Calculated properties

Compound, Case, Method, Remark, "Highest harmonic wavenumber of the defect's atoms, with the host held [cm-1]", Bader charge of that F [e]
F on O's site in amorphous InGaZnO4, "charge +1, as a fluoride ion, with F bonded to In at 2.13 Å, In at 2.28 Å, In at 2.45 Å", r²SCAN, a learned potential made the glass, 380, -0.80